First-principles data

| crystal | space group | case | functional | density of electronic states g(E) within roughly 0.2 eV on either side of the Fermi level [states/eV per atom] |
|---|---|---|---|---|
| Zr2InN2 | I4/mmm | under an applied pressure of 2 GPa | DFT (LDA) | 0.459 |